Computed values

We ran r²SCAN on the (0 1 1) face of lithium neodymium germanide Li<sub>2</sub>Nd<sub>2</sub>Ge<sub>3</sub> (Cmcm) and found that its E<sub>vac</sub> − E<sub>F</sub> is 3.16 eV.
When the (2 1 0) face of vanadium technetium antimonide VTc<sub>2</sub>Sb (Fm-3m) is calculated with r2SCAN+rVV10, the E<sub>vac</sub> − E<sub>F</sub> is 4.40 eV.
When the (10-17) surface of Ba3GeO (R-3) is calculated with r²SCAN, the E<sub>vac</sub> − E<sub>F</sub> is 2.08 eV.
When the (110) surface of Pd3Ag (Pm-3m) is calculated with r²SCAN, the E<sub>vac</sub> − E<sub>F</sub> is 4.76 eV.
When the (20-25) surface of Ta6WFe6 (R-3m) is calculated with r²SCAN, the E<sub>vac</sub> − E<sub>F</sub> is 4.29 eV.
When the (1 1 1) face of Nb<sub>3</sub>Re intermetallic (Fm-3m) is calculated with r²SCAN, the E<sub>vac</sub> − E<sub>F</sub> is 3.67 eV.
When the (0 0 1) face of BaSc<sub>2</sub>TiReRuGe (P4/nmm) is calculated with r²SCAN, the E<sub>vac</sub> − E<sub>F</sub> is 1.87 eV.
When the (01-11) face of LiCuAl intermetallic (P-3m1) is calculated with r²SCAN, the E<sub>vac</sub> − E<sub>F</sub> is 2.97 eV.
When the (1 1 2) face of TiPt<sub>5</sub>Al intermetallic (P4/mmm) is calculated with r²SCAN, the E<sub>vac</sub> − E<sub>F</sub> is 5.23 eV.
When the (2 0 -1) face of Hf<sub>2</sub>ZrNi<sub>2</sub> intermetallic (C2/m) (no spin) is calculated with r²SCAN, the E<sub>vac</sub> − E<sub>F</sub> is 3.20 eV.
We ran r²SCAN on the (110) surface of Mg17Cd12 (I-43m) and found that its E<sub>vac</sub> − E<sub>F</sub> is 3.82 eV.
We ran PBEsol on the (10-10) surface of W2Co3Ge (P63/mmc) (no spin) and found that its E<sub>vac</sub> − E<sub>F</sub> is 4.85 eV.
We ran r2SCAN+rVV10 on the (100) surface of ReTe3 (Im-3) and found that its E<sub>vac</sub> − E<sub>F</sub> is 4.75 eV.
We ran rev-vdW-DF2 on the (0 0 1) face of titanium molybdenum sulfide Ti<sub>2</sub>Mo<sub>3</sub>S (P4/nmm) and found that its E<sub>vac</sub> − E<sub>F</sub> is 4.30 eV.
When the (100) surface of ThPd5Cd2 (Pbam) is calculated with RPBE, the E<sub>vac</sub> − E<sub>F</sub> is 4.04 eV.
When the (01-15) face of potassium yttrium telluride KY<sub>3</sub>Te<sub>4</sub> (R-3m) is calculated with r2SCAN+rVV10, the E<sub>vac</sub> − E<sub>F</sub> is 2.87 eV.